PBE0-D3(BJ) run on gas-phase reaction SnCl2(PMe3) → SnCl2 + PMe3 finished: Sn-P bond length to the leaving ligand in the reactant = 2.698 Å, total WMBO to the leaving ligand = 0.66, k_rel (relaxed force constant) of the bond undergoing dissociation = 75 N/m, QTAIM charge of the leaving ligand in the reactant = 0.25 e, D_e (frozen fragment geometries) = 143 kJ/mol
r2SCAN+rVV10//rev-vdW-DF2 run on fragmentation of adsorbed Co(CH2CHCH2)(CO)3 into Co(CH2CHCH2)(CO)2 and CO adspecies on Si-terminated CoSi2(111) (remark: the same calculation in rev-vdW-DF2 missed its lab check; an adsorbed state has a lower form, perhaps behind a barrier) finished: activation energy from the adsorbed reactant = 0.10 eV
HSE06 on r2SCAN geometries run on amorphous 2:1:1 indium-gallium-zinc oxide, O atom (bonded to 3 In and 1 Ga; 2.97 Å from the defect) at interstitial H (charge -1; as H on metal; nearest metals Ga at 1.9 Å, In at 2.0 Å, Zn at 2.5 Å, In at 3.0 Å and In at 3.1 Å) (remark: such values missed their lab check; a learned potential made the glass; usually not the lowest form at this charge) finished: ¹⁷O C_Q = 3.51 MHz
r²SCAN run on Mg-doped tetragonal (P42/nmc) Hf0.5Zr0.5O2 with Mg on 3.12% of cation sites and compensating vacancies on 1.56% of O sites, epitaxially strained to the (111) plane of the polar phase at 0% biaxial strain, in its own lowest-energy orientation, single Zr16Hf15MgO63 SQS (remark: not checked against measurements) finished: mean high-frequency relative permittivity = 4.83
r2SCAN with HSE06 band edges run on ordered In0.125Al0.875N (space group #8), antimony substitutional on aluminum, ordered alloy, 2a site coordinated by 4 N at an average distance of 1.91 Å, Δμ_Sb = -0.5 eV and Δμ_Al = -3.06 eV relative to the elemental phases (remark: not checked against measurements) finished: formation energy in the +2 charge state with the Fermi level at the valence band maximum = -1.56 eV, formation energy in the +1 charge state with the Fermi level at the valence band maximum = 1.11 eV, formation energy in the 0 charge state with the Fermi level at the valence band maximum = 4.07 eV, formation energy in the -1 charge state with the Fermi level at the valence band maximum = 8.52 eV, energy of defect formation with the Fermi level at the gap centre = 2.97 eV
r²SCAN run on O vacancy near the interface of m-ZrO2(001) on a-SiO2, 0.7 Å into the monoclinic ZrO2 from interface 1, total charge +1, reaction: H in the O vacancy → the vacancy + H on a nearby anion (remark: one path at one site in one model; a doubtful saddle; no saddle lies above both ends; not checked against measurements) finished: forward reaction barrier = 2.66 eV, reverse reaction barrier = 0.00 eV
B2GP-PLYP-D3(BJ)//ωB97X-D3(BJ) run on the gas-phase dissociation MoO2EtCl → Mo(O)EtCl + O (remark: not checked against measurements; a ground state's spin is unsure) finished: bond dissociation energy D_0 = 6.72 eV
DD-r2SCAN run on diamond cubic silicon (space group #227), substitutional gallium atom, lowest-energy configuration for each charge state finished: isotropic elastic dipole in charge state -1 with the Fermi level at the VBM (positive for lattice expansion) = 1.7 eV
rev-vdW-DF2 run on (110)-oriented CoAl with Al(CH3CH(CH2)CH3)2F adsorbed on its Al/Co-terminated surface (remark: some starts fell apart, so it may be short-lived) finished: nearest surface Co distance from adsorbate Al = 2.48 Å, shortest bond between an Al atom of the adsorbate and an Al atom of the surface = 2.89 Å, nearest surface Al distance from adsorbate F = 1.88 Å, r_max(Al–C), adsorbate-internal bonds = 2.01 Å, maximum C-C bond length within the adsorbate = 1.53 Å, carbon–hydrogen bond length in the adsorbate = 1.16 Å
transition-state theory on optB88-vdW//r2SCAN+rVV10 run on clean C54-TiSi2(001), tetrakis(dimethylamido)hafnium adsorbed on a full inhibitor layer of 3-hexyne (bound by hexyne → C6H9* + H*; 2.6 per nm²), supercell area of 1.57 nm² (remark: not checked against measurements; the slab has a lower form; with estimated vibrations) finished: log10(k_des/s⁻¹) for molecular desorption at 150 °C = 10.5, log10(k_des/s⁻¹) for molecular desorption at 250 °C = 12.2
r2SCAN-D4//ωB97X-D3(BJ) run on gas-phase ion-pair formation e⁻ + GaMe2Et → GaMe2⁺ + C2H5⁻ + e⁻ (remark: not checked against measurements) finished: reaction threshold energy from thermochemistry at 0 K = 9.18 eV
BEEF-vdW on rescaled rev-vdW-DF2 geometries run on Hf_Nb defect 4.1 Å beneath the Si-terminated (10-12) surface of NbSi2 (remark: the same calculation in rev-vdW-DF2 missed its lab check on pure metals) finished: ΔE_sub (Hf from Hf(s), Nb to Nb(s)) = 0.32 eV
DD-PBE0 on r2SCAN+rVV10 cells run on Si4O5N2 in the amorphous state (remark: a learned potential made the glass) finished: calculated HOMO–LUMO gap including tail states = 7.70 eV
DD-r2SCAN run on bixbyite indium(III) oxide (space group #206), copper substitutional on indium, 6-coordinate In site, mean In–O bond length 2.18 Å, spin-only moments 2 μB (charge 0) and 1 μB (charge -1), charge -1 in a higher-lying local minimum (remark: the host also self-traps holes; such values missed their lab check) finished: E_em for hole capture at q = -1 (vertical, if radiative) = 1.24 eV, Franck-Condon photoionization energy for hole release from charge 0 = 3.23 eV
r²SCAN run on InGaZnO4 in the amorphous state, In atom (bonded to 4 O and 1 H; to 5 O without the defect; 2.41 Å from the defect) at an O vacancy holding one H (charge +1; as H on metal; the missing O was bonded to 1 In, 1 Ga and 1 Zn; nearest metals Ga at 1.8 Å, Zn at 2.1 Å, In at 2.4 Å, Zn at 3.0 Å and Ga at 3.5 Å) (remark: not checked against measurements; a learned potential made the glass; includes a lasting rearrangement of the glass; without the cell's charged background, about 0.2 eV higher per unit of positive charge; with the core hole its sign may differ) finished: initial-state In 1s core-level binding energy shift relative to the In average in the defect-free film = 0.86 eV, In 1s binding energy shift in the initial-state approximation, relative to the same atom without the defect = 0.48 eV
harmonic transition-state theory on RPBE//rev-vdW-DF2 run on RhCl(CO)2* → Rh(CO)2* + Cl* on Rh(111) already carrying 23.8 × 10¹⁴ B adatoms/cm², A = 1.01 nm² (remark: the surface itself rearranges; an adsorbed state may be short-lived; it may split as it lands; the layer has a lower arrangement that the search missed; the barrier may be too high, as the path starts above the reactants' lowest state; the saddle has no imaginary mode on a rigid slab; the layer rearranges into a lower form than its reference; may be too fast, as any rise to the separated fragments isn't counted) finished: lg(k_fwd/s⁻¹) at 200 °C = 12.4, lg(k_fwd/s⁻¹) at 300 °C = 12.4, lg(k_fwd/s⁻¹) at 400 °C = 12.4
ωB97M-V/SMD//B3LYP-D4 run on the aqueous cleavage of the Ge-Ge bond of GeH2(OH)-GeH3 (a cluster model of germanium) by water, 3 further explicit waters, in pure water, direct path with no adduct (remark: this method missed its lab check; the change with temperature is unreliable; ωB97M-V's barriers for Ge and SiGe are far above those from measured etch rates) finished: ΔG‡ at 80 °C (maximum rise in G from the reactants or any prior minimum) = 155.0 kJ/mol, log10 of the per-bond transition state theory rate in s⁻¹ at 80 °C in pure H2O = -10.1, ΔG‡ at 160 °C (maximum rise in G from the reactants or any prior minimum) = 167.4 kJ/mol, log10 of the per-bond transition state theory rate in s⁻¹ at 160 °C in pure H2O = -7.2
rev-vdW-DF2 run on HBr on an otherwise clean Ru(0001) surface, coverage 0.99 per nm², reacted: split into Br (on Ru) and H (on Ru), 1 Br-H bond opened (remark: the same calculation in r2SCAN+rVV10 missed its lab check; other products may be lower) finished: reactive adsorption energy E_ads vs. gas-phase adsorbate (more negative = stronger binding) = -2.68 eV
HISS run on interstitial H in amorphous In-Ga-Zn-O with an In:Ga:Zn atomic ratio of 2:3:1, sample-averaged value (remark: a learned potential made the glass; not checked against measurements) finished: +1/-1 charge-state transition level measured downward from the CBM (each charge at its preferred site, non-hydride configurations excluded at -1) = -0.45 eV
r2SCAN+rVV10 run on a free-standing (100) film of 6 cation layers cut from monoclinic (P21/c) Hf0.5Zr0.5O2, Hf and Zr in alternate planes, with 1 H2O taken up on each face per 27 Å² cell (remark: not checked against measurements) finished: average bond length in cation layer 1 from the surface (averaged over both surfaces) = 2.111 Å, average bond length in cation layer 2 from the surface (averaged over both surfaces) = 2.133 Å, average bond length in cation layer 3 from the surface (averaged over both surfaces) = 2.134 Å
HSE06 + transition-state theory with r2SCAN prefactors run on missing oxygen atom in amorphous In-Zn oxide with an In-to-Zn atomic ratio of 1:3, structure 1, 153 atoms per cell (remark: a learned potential made the glass; not checked against measurements) finished: log D (base 10, D in cm²/s) for the +2 charge state at 100 °C = -13.2, log D (base 10, D in cm²/s) for the +2 charge state at 200 °C = -10.7, log D (base 10, D in cm²/s) for the +2 charge state at 300 °C = -9.1, log D (base 10, D in cm²/s) for the +2 charge state at 400 °C = -8.1
RPBE//rev-vdW-DF2 run on the reaction IrCl* → Ir* + Cl* on Ir(111) precovered with 16.5 Si per nm², 1.03 nm² cell (remark: the layer has a lower arrangement that the search missed; the saddle has no imaginary mode on a rigid slab; the surface itself rearranges; counts from the reactant's rearranged layer; the top may be too high, as its layer is in a higher form than the reactant's; the layer is metastable) finished: TS energy shift, covered minus clean surface, gas-referenced = -2.82 eV
rev-vdW-DF2 with spin-orbit coupling run on 5-layer stack of WSe2 in AbA CaC AbA BcB CbC stacking, stacking sequence read from the bottom up, capital letters denote anions (remark: not checked against measurements) finished: ΔV (electrostatic potential averaged over atomic sites, layer 2 − layer 1, counted from the bottom) = 59.7 mV, ΔV (electrostatic potential averaged over atomic sites, layer 3 − layer 2, counted from the bottom) = -51.2 mV, ΔV (electrostatic potential averaged over atomic sites, layer 4 − layer 3, counted from the bottom) = -52.3 mV, ΔV (electrostatic potential averaged over atomic sites, layer 5 − layer 4, counted from the bottom) = -10.7 mV
r2SCAN+rVV10 run on chromium atom replacing tungsten in a free-standing 2H-WS2 monolayer (remark: such values missed their lab check) finished: (+/0) level relative to the valence band maximum = -0.31 eV, donor ionization energy (+/0) = 2.29 eV, ε(+1/0) − E_vac = -6.26 eV, acceptor ionization energy (0/-) = 1.77 eV, (0/-) level's depth below the conduction band minimum = 0.20 eV, ε(0/-1) − E_vac = -4.18 eV
r2SCAN-D4//ωB97X-D3(BJ) run on gaseous ZrCl4(C2H4), name: tetrachloro(ethylene)zirconium (remark: not checked against measurements; DFT may falsely share the charge between the ion's pieces) finished: adiabatic ionization potential (cation consists of loosely bound fragments) = 9.47 eV
HISS run on monoclinic gallium(III) oxide, silver substitutional on gallium, Ga site type: 6 × O at mean 2.00 Å, spin polarization 1 μB at q = -1 and 0 μB at q = -2 (remark: such values missed their lab check) finished: vertical absorption energy for exciting an electron from the defect at charge -2 to the conduction band = 2.77 eV
one-shot HSE06 on r2SCAN+rVV10 orbitals and geometries run on substrate-free ZrO2 film with a thickness of 5 cation layers, cut parallel to the (111) plane of the polar Pca21 crystal, polar axis: c, adsorbed NH3: 3 per face, cell area: 46 Å² (remark: not checked against measurements; sensitive to the arrangement of H; the k-mesh can miss a band edge) finished: electron affinity E_vac − E_C (bulk E_C, surface with positive bound polarization charge) = -0.89 eV, electron affinity χ of the negatively poled surface, referenced to the bulk conduction band minimum = 0.43 eV
HSE run on anatase (titania), platinum substitutional on titanium (remark: the carriers may be the host's own; a charge may not be stable; a further charge may be stable) finished: maximum stable charge state, q_max = 4 e
r2SCAN on r2SCAN+rVV10 geometries run on clean α-Al2O3(0001), C atom (in CH3Cl2Si; bonded to 3 H and Si) of reacted SiMeCl3 (split into CH3Cl2Si (on Al and O) and Cl (on Al)), adsorbate coverage of 0.73 per nm² (remark: other products may be lower) finished: ground-state Bader charge of C = -0.89 e, final-state Bader charge of C, including the core-hole charge = -1.49 e, change in adsorbate Bader electron population from the ground state to the core-hole state (overestimates electron transfer) = 0.11
HSE run on amorphous indium-scandium oxide with a cation ratio of In:Sc = 5:1 (remark: a learned potential made the glass; not checked against measurements; this method's gaps are too narrow, to judge by measurements on In-Ga-Zn oxides; larger cells give narrower gaps) finished: calculated gap with band-tail states included = 2.43 eV
LAK + Boltzmann transport run on CsCl-structure NiAl(100) (Al-terminated) with one Ni_ads per cell, cell cross-section parallel to the surface: 131 Å² (remark: the same calculation in r2SCAN missed its lab check on pure metals) finished: diffuse scattering fraction 1 - p (0 for specular scattering) = 0.233, slope of film resistivity versus inverse thickness per surface, thick-film limit = 2.63 μΩ cm nm, diffuse surface scattering cross section per defect = 27.8 Å², defect-induced increase in the resistivity-thickness product, scaled to a defect density of 1 nm⁻² = 3.14 μΩ cm nm
r2SCAN molecular dynamics run on clean W(100), one impact of a neutral 15 eV He atom, incident along the normal, on a line that passes 0.35 Å from W 1.5 Å below the top and 1.87 Å from W 3.1 Å below the top, slab at 0 K, depths below the host's highest atom, negative above it (remark: one trajectory, not a mean) finished: instantaneous separation r between the projectile and its nearest neighbour at 17.8 fs = 1.52 Å, instantaneous separation r between the projectile and its nearest neighbour at 24.7 fs = 1.87 Å, instantaneous separation r between the projectile and its nearest neighbour at 27.4 fs = 2.47 Å, instantaneous separation r between the projectile and its nearest neighbour at 30 fs = 2.93 Å, instantaneous separation r between the projectile and its nearest neighbour at 35.1 fs = 3.74 Å